Computed values

t-ZrO2 (space group P42/nmc) co-doped with 3.12% Gd and 3.12% Ga on cation sites plus 1.56% compensating V_O per O site, no applied stress, one SQS realization with cell contents Zr30GdGaO63 by LDA (remark: the same calculation in r2SCAN+rVV10 missed its lab check) → orientationally averaged static dielectric constant, clamped cell 36.3, lowest principal static κ at fixed strain 22.0, ε2^S (static, ε1^S ≤ ε2^S ≤ ε3^S, principal values) 42.8, largest principal static dielectric constant at fixed strain 44.2
P21/c ZrO2 co-doped with 12.5% Gd on the cation sublattice and 6.25% F on the anion sublattice, no applied stress, one SQS realization with cell contents Zr28Gd4O60F4 by LDA → orientationally averaged static dielectric constant, clamped cell 18.6, lowest principal static κ at fixed strain 15.8, ε2^S (static, ε1^S ≤ ε2^S ≤ ε3^S, principal values) 19.5, largest principal static dielectric constant at fixed strain 20.4
monoclinic (P21/c) HfO2 with Si on 12.5% of the cation sites, with the dopants filling adjacent cation planes in turn, normal to the polar phase's a axis, stress-free, Hf28Si4O64 cell by PBEsol → orientationally averaged static dielectric constant, clamped cell 18.0, lowest principal static κ at fixed strain 14.9, ε2^S (static, ε1^S ≤ ε2^S ≤ ε3^S, principal values) 18.9, largest principal static dielectric constant at fixed strain 20.3
polar orthorhombic ZrO2 with Ce substituting for 6.25% of the cations, (001) thin film under -3% biaxial strain, one quasirandom Zr30Ce2O64 supercell by r²SCAN+rVV10 (remark: not checked against measurements) → orientationally averaged static dielectric constant, clamped cell 24.2, through-thickness static dielectric constant at fixed strain 27.9, mean electronic dielectric constant 5.20, clamped static relative permittivity along a (long axis) 20.4, static dielectric tensor component ε22 at constant strain 24.3, low-frequency dielectric constant along [001], the polar axis, at constant strain 27.9
monoclinic polymorph of HfO2 (space group P21/c), in-plane lattice fixed to the polar phase's (111) plane at -3% biaxial strain, most stable orientation of this phase by r²SCAN+rVV10 (remark: not checked against measurements; the monoclinic phase is strongly distorted) → orientationally averaged static dielectric constant, clamped cell 19.0, static permittivity normal to the film at fixed strain, with its long axis at about 55° to the film's normal, its twofold axis at about 55° to the film's normal and the normal within its acute angle 18.4, mean electronic dielectric constant 4.57, lowest principal static κ at fixed strain 14.5, ε2^S (static, ε1^S ≤ ε2^S ≤ ε3^S, principal values) 18.6, largest principal static dielectric constant at fixed strain 23.9
orthorhombic Pca2_1 Hf0.5Zr0.5O2 with Gd and Ti on 12.5% and 6.25% of the cation sites and compensating V_O on 3.12% of the O sites, no applied stress, one SQS realization with cell contents Hf13Zr13Gd4Ti2O62 by PBEsol (remark: the polar phase is strongly distorted) → orientationally averaged static dielectric constant, clamped cell 26.2, clamped static relative permittivity along a (long axis) 22.5, static dielectric tensor component ε22 at constant strain 27.6, low-frequency dielectric constant along [001], the polar axis, at constant strain 28.5
monoclinic (P21/c) HfO2 with La on 12.5% of the cation sites and compensating vacancies on 3.12% of the O sites, with the dopants clustered on neighbouring sites, stress-free, Hf28La4O62 cell by r²SCAN+rVV10 → orientationally averaged static dielectric constant, clamped cell 20.9, lowest principal static κ at fixed strain 17.4, ε2^S (static, ε1^S ≤ ε2^S ≤ ε3^S, principal values) 21.0, largest principal static dielectric constant at fixed strain 24.3
perovskite compound LaAlO3, (001)-oriented film under -2% biaxial strain, space group I4/mcm, pseudocubic axes with a ≤ b, single domain, 0 K, constant strain by r²SCAN+rVV10 with PBEsol's Born charges and ε∞ (remark: not checked against measurements) → avg. static dielectric constant κ 23.8, static dielectric constant εs normal to the film plane 28.4, static k-value in the a direction 21.5, static κ along the b axis 21.5, zero-frequency relative permittivity for E ∥ c 28.4
polar orthorhombic (Pca21) ZrO2 with Ge on 3.12% of the cation sites, stress-free, one quasi-random Zr31GeO64 cell by r2SCAN → orientationally averaged static dielectric constant, clamped cell 26.4, clamped static relative permittivity along a (long axis) 21.5, static dielectric tensor component ε22 at constant strain 28.9, low-frequency dielectric constant along [001], the polar axis, at constant strain 28.7
monoclinic (P21/c) ZrO2 with Al on 12.5% of the cation sites and Mo on 6.25% of the cation sites, stress-free, one quasi-random Zr26Al4Mo2O64 cell by r2SCAN (remark: the monoclinic phase is strongly distorted) → orientationally averaged static dielectric constant, clamped cell 22.0, lowest principal static κ at fixed strain 16.6, ε2^S (static, ε1^S ≤ ε2^S ≤ ε3^S, principal values) 22.3, largest principal static dielectric constant at fixed strain 27.2
orthorhombic Pca2_1 HfO2 with Gd and Sc on 3.12% and 3.12% of the cation sites and compensating V_O on 1.56% of the O sites, no applied stress, one SQS realization with cell contents Hf30GdScO63 by PBEsol → orientationally averaged static dielectric constant, clamped cell 22.2, clamped static relative permittivity along a (long axis) 19.8, static dielectric tensor component ε22 at constant strain 24.1, low-frequency dielectric constant along [001], the polar axis, at constant strain 22.7
rutile TiO2 with 1 Nd for Ti and 1 interstitial H in 8 formula units, lowest arrangement found, stress-free, space group P1, the ideal rutile cell's axes a ≤ b, single domain at 0 K and fixed strain by r²SCAN+rVV10 with PBEsol's Born charges and ε∞ (remark: this method missed its lab check; the rutile cell is partly reconstructed; the cell is polar, so this may be a frozen ferroelectric's response; undoped rutile TiO2 comes out much too soft) → avg. static dielectric constant κ 47.3, static k-value in the a direction 40.4, static κ along the b axis 44.8, zero-frequency relative permittivity for E ∥ c 56.6
monoclinic P21/c HfO2 with uncompensated V_O on 1.56% of the O sites, Hf32O63 supercell, zero stress by r2SCAN (remark: not checked against measurements) → orientationally averaged static dielectric constant, clamped cell 17.7, mean electronic dielectric constant 4.70, lowest principal static κ at fixed strain 14.5, ε2^S (static, ε1^S ≤ ε2^S ≤ ε3^S, principal values) 18.3, largest principal static dielectric constant at fixed strain 20.2
ZrO2 in the tetragonal P42/nmc structure with Ca replacing 3.12% of the cations, charge-balanced by vacancies on 1.56% of the O sites, Zr31CaO63 SQS supercell, one configuration, matched to the polar phase's (111) plane at +2% biaxial strain, own lowest-energy orientation by r²SCAN+rVV10 (remark: this method missed its lab check; the tetragonal cell is distorted, and is tetragonal only on average) → orientationally averaged static dielectric constant, clamped cell 41.6, zero-frequency out-of-plane permittivity, strain-clamped, with the fourfold axis roughly 55° from the film normal 29.8, lowest principal static κ at fixed strain 20.6, ε2^S (static, ε1^S ≤ ε2^S ≤ ε3^S, principal values) 37.4, largest principal static dielectric constant at fixed strain 66.9
perovskite-phase SrTiO3 with 1 bismuth and 1 lithium co-substituted for strontium in every 4 formula units, 0 K clamped monodomain response, lowest-energy atomic arrangement found, zero-stress geometry in Pm, axes apc ≤ bpc ≤ cpc by LDA (remark: the same calculation in r2SCAN+rVV10 missed its lab check; the cell is polar, so this may be a frozen ferroelectric's response; omits the quantum motion that keeps real SrTiO3 non-polar) → avg. static dielectric constant κ 78.0, static k-value in the a direction 98.1, static κ along the b axis 78.5, zero-frequency relative permittivity for E ∥ c 57.6
polar orthorhombic ZrO2 with Ge substituting for 6.25% of the cations, no applied stress, one SQS realization with cell contents Zr30Ge2O64 by LDA → orientationally averaged static dielectric constant, clamped cell 25.9, clamped static relative permittivity along a (long axis) 20.7, static dielectric tensor component ε22 at constant strain 28.1, low-frequency dielectric constant along [001], the polar axis, at constant strain 29.1
(Al, Ta) co-doped monoclinic ZrO2 (P21/c) with 3.12% Al and 3.12% Ta on the cation sites, no applied stress, one SQS realization with cell contents Zr30AlTaO64 by r²SCAN+rVV10 → orientationally averaged static dielectric constant, clamped cell 20.0, lowest principal static κ at fixed strain 16.3, ε2^S (static, ε1^S ≤ ε2^S ≤ ε3^S, principal values) 21.0, largest principal static dielectric constant at fixed strain 22.6
polar orthorhombic HfO2 with Ce substituting for 12.5% of the cations, (111) thin film under +2% biaxial strain, one quasirandom Hf28Ce4O64 supercell by PBEsol (remark: not checked against measurements) → orientationally averaged static dielectric constant, clamped cell 27.8, through-thickness static dielectric constant at fixed strain 25.6, mean electronic dielectric constant 5.49, clamped static relative permittivity along a (long axis) 23.6, static dielectric tensor component ε22 at constant strain 30.2, low-frequency dielectric constant along [001], the polar axis, at constant strain 29.5
tetragonal (P42/nmc) Hf0.5Zr0.5O2 with Y on 3.12% of the cation sites, Sc on 3.12% of the cation sites and compensating vacancies on 1.56% of the O sites, stress-free, one quasi-random Hf15Zr15YScO63 cell by r²SCAN+rVV10 (remark: this method missed its lab check) → orientationally averaged static dielectric constant, clamped cell 51.3, lowest principal static κ at fixed strain 19.0, ε2^S (static, ε1^S ≤ ε2^S ≤ ε3^S, principal values) 63.9, largest principal static dielectric constant at fixed strain 71.0
tetragonal P42/nmc HfO2 co-doped with Nb on 6.25% of cation sites and N on 3.12% of anion sites, no applied stress, one SQS realization with cell contents Hf30Nb2O62N2 by LDA (remark: the same calculation in r2SCAN+rVV10 missed its lab check; the cell is held, and may deform if free; functionals disagree widely) → orientationally averaged static dielectric constant, clamped cell 55.7, lowest principal static κ at fixed strain 18.9, ε2^S (static, ε1^S ≤ ε2^S ≤ ε3^S, principal values) 72.8, largest principal static dielectric constant at fixed strain 75.3
orthorhombic Pca2_1 Hf0.5Zr0.5O2 with La and Ga on 3.12% and 3.12% of the cation sites and compensating V_O on 1.56% of the O sites, no applied stress, one SQS realization with cell contents Hf15Zr15LaGaO63 by r2SCAN → orientationally averaged static dielectric constant, clamped cell 24.0, clamped static relative permittivity along a (long axis) 21.6, static dielectric tensor component ε22 at constant strain 24.9, low-frequency dielectric constant along [001], the polar axis, at constant strain 25.5
HfO2 in the tetragonal P42/nmc structure with Ba replacing 9.38% of the cations, charge-balanced by vacancies on 4.69% of the O sites, no applied stress, one SQS realization with cell contents Hf29Ba3O61 by r²SCAN+rVV10 (remark: this method missed its lab check; the tetragonal cell is distorted, and is tetragonal only on average) → orientationally averaged static dielectric constant, clamped cell 29.5, lowest principal static κ at fixed strain 23.7, ε2^S (static, ε1^S ≤ ε2^S ≤ ε3^S, principal values) 28.5, largest principal static dielectric constant at fixed strain 36.4
superlattice built from repeated rutile TiO2/SnO2 (100) bilayers, 1 and 1 cation planes in turn, stress-free, space group Cmm2, the ideal rutile cell's axes, single domain at 0 K and fixed strain by PBEsol (remark: the same calculation in r2SCAN+rVV10 missed its lab check; undoped rutile TiO2 comes out much too soft) → avg. static dielectric constant κ 29.2, out-of-plane εs 22.6, static k-value in the a direction 22.6, static κ along the b axis 22.6, zero-frequency relative permittivity for E ∥ c 42.4
vacancy-compensated Lu-doped HfO2 (monoclinic, P21/c) with 18.8% Lu on cation sites and 4.69% vacancies on O sites, no applied stress, one SQS realization with cell contents Hf26Lu6O61 by LDA → orientationally averaged static dielectric constant, clamped cell 16.4, lowest principal static κ at fixed strain 14.5, ε2^S (static, ε1^S ≤ ε2^S ≤ ε3^S, principal values) 16.8, largest principal static dielectric constant at fixed strain 17.8
tetragonal (P42/nmc) HfO2 with Al on 6.25% of the cation sites and compensating vacancies on 1.56% of the O sites, clamped to the polar phase's (001) plane at -2% biaxial strain, in its own lowest orientation, one quasi-random Hf30Al2O63 cell by r²SCAN+rVV10 (remark: this method missed its lab check; the tetragonal cell is distorted, and is tetragonal only on average) → orientationally averaged static dielectric constant, clamped cell 25.6, static dielectric constant ε33 along the film normal (fixed strain, 4-fold axis along the normal) 19.9, lowest principal static κ at fixed strain 19.4, ε2^S (static, ε1^S ≤ ε2^S ≤ ε3^S, principal values) 27.3, largest principal static dielectric constant at fixed strain 30.0
vacancy-compensated Ba-doped ZrO2 (monoclinic, P21/c) with 3.12% Ba on cation sites and 1.56% vacancies on O sites, Zr31BaO63 SQS supercell, one configuration, matched to the polar phase's (111) plane at +2% biaxial strain, own lowest-energy orientation by PBEsol (remark: not checked against measurements) → orientationally averaged static dielectric constant, clamped cell 22.3, static permittivity normal to the film at fixed strain, with its long axis at about 55° to the film's normal, its twofold axis at about 55° to the film's normal and the normal within its obtuse angle 23.3, mean electronic dielectric constant 5.44, lowest principal static κ at fixed strain 18.7, ε2^S (static, ε1^S ≤ ε2^S ≤ ε3^S, principal values) 23.7, largest principal static dielectric constant at fixed strain 24.4
ferroelectric orthorhombic (Pca2_1) HfO2 with 3.12% uncompensated oxygen vacancies (per O site), Hf32O62 supercell, zero stress by r2SCAN (remark: not checked against measurements) → orientationally averaged static dielectric constant, clamped cell 21.8, mean electronic dielectric constant 5.05, clamped static relative permittivity along a (long axis) 19.6, static dielectric tensor component ε22 at constant strain 23.8, low-frequency dielectric constant along [001], the polar axis, at constant strain 22.1
RP-phase Ca2ZrO4, (001) film at -2% biaxial strain, space group Pbca, the ideal Ruddlesden-Popper cell's axes a ≤ b, single domain at 0 K and fixed strain by r²SCAN+rVV10 with PBEsol's Born charges and ε∞ (remark: not checked against measurements) → avg. static dielectric constant κ 20.3, static dielectric constant εs normal to the film plane 15.9, static k-value in the a direction 22.5, static κ along the b axis 22.5, zero-frequency relative permittivity for E ∥ c 15.9
tetragonal (P42/nmc) HfO2 with Sc on 6.25% of the cation sites and compensating vacancies on 1.56% of the O sites, clamped to the polar phase's (111) plane at -2% biaxial strain, in its own lowest orientation, one quasi-random Hf30Sc2O63 cell by r2SCAN (remark: the same calculation in r2SCAN+rVV10 missed its lab check; the tetragonal cell is distorted, and is tetragonal only on average) → orientationally averaged static dielectric constant, clamped cell 26.7, zero-frequency out-of-plane permittivity, strain-clamped, with the fourfold axis roughly 55° from the film normal 25.4, lowest principal static κ at fixed strain 16.5, ε2^S (static, ε1^S ≤ ε2^S ≤ ε3^S, principal values) 31.3, largest principal static dielectric constant at fixed strain 32.3
P42/nmc tetragonal Hf0.5Zr0.5O2 containing 3.12% scandium and 3.12% tantalum on the metal sites, no applied stress, one SQS realization with cell contents Hf15Zr15ScTaO64 by HSE06 (remark: the same calculation in r2SCAN+rVV10 missed its lab check; functionals disagree widely) → orientationally averaged static dielectric constant, clamped cell 74.4, lowest principal static κ at fixed strain 18.2, ε2^S (static, ε1^S ≤ ε2^S ≤ ε3^S, principal values) 88.6, largest principal static dielectric constant at fixed strain 116.5
perovskite compound LaLuO3, (001)-oriented film under +2% biaxial strain, space group P21/m, pseudocubic axes with a ≤ b, single domain, 0 K, constant strain by PBEsol (remark: not checked against measurements) → avg. static dielectric constant κ 34.5, static dielectric constant εs normal to the film plane 26.4, static k-value in the a direction 35.5, static κ along the b axis 41.6, zero-frequency relative permittivity for E ∥ c 26.3
F-substituted rutile TiO2 (16-f.u. supercell, 4 F_O, 1 titanium vacancy), lowest-energy arrangement identified, unstressed, P1, a ≤ b in the ideal rutile setting, single-domain constant-strain response at 0 K by r²SCAN+rVV10 with PBEsol's Born charges and ε∞ (remark: this method missed its lab check; the cell is polar, so this may be a frozen ferroelectric's response; undoped rutile TiO2 comes out much too soft) → avg. static dielectric constant κ 183, static k-value in the a direction 153, static κ along the b axis 156, zero-frequency relative permittivity for E ∥ c 239